TiTa3Ru4 in Pmmm, #47 / r2SCAN meta-GGA / magnetization: 0.11 T / spin polarization at the Fermi level: 38 %
Pd3PtAu2 in P4/mmm, #123 / r2SCAN meta-GGA / magnetization: 0.13 T / spin polarization at the Fermi level: -43 %